Simulation summary

At the r²SCAN level, Ca2PdSi3 (Fmmm, No. 69) shows a real part of the relative permittivity at 633 nm of 6.2 and an ε″(633 nm) of 13. At the r²SCAN level, Hf2AuC (Cmcm, No. 63) shows a real part of the relative permittivity at 633 nm of 5.4 and an ε″(633 nm) of 15. At the r²SCAN level, YAuO (P4/nmm, No. 129) shows a real part of the relative permittivity at 633 nm of 7.0 and an ε″(633 nm) of 23. According to r²SCAN, Li3Pd (Fm-3m, No. 225) has a real part of the relative permittivity at 633 nm of -11 and an ε″(633 nm) of 8.8. According to r²SCAN, Mg3Sn (P63/mmc, No. 194) has a real part of the relative permittivity at 633 nm of -27 and an ε″(633 nm) of 29. According to r²SCAN, Sc3Zn4Ge2 (P-62m, No. 189) has a real part of the relative permittivity at 633 nm of 11 and an ε″(633 nm) of 24. At the r²SCAN level, TiTaC2 (R-3m, No. 166) shows a real part of the relative permittivity at 633 nm of 3.3 and an ε″(633 nm) of 7.1. According to r²SCAN, YSc2PtGa3Ge2 (Amm2) has a real part of the relative permittivity at 633 nm of 8.2 and an ε″(633 nm) of 22. According to r²SCAN, Ba2Zn3InAl4 (P-4m2, No. 115) has a real part of the relative permittivity at 633 nm of -1.4 and an ε″(633 nm) of 24. According to r²SCAN, MgPdSi (P21/c, No. 14) has a real part of the relative permittivity at 633 nm of -1.8 and an ε″(633 nm) of 16. At the r²SCAN level, La2Pd6P (R-3m) shows a real part of the relative permittivity at 633 nm of 5.0 and an ε″(633 nm) of 15. According to r²SCAN, NbMnPd6 (P4/mmm, No. 123) has a real part of the relative permittivity at 633 nm of 3.3 and an ε″(633 nm) of 40.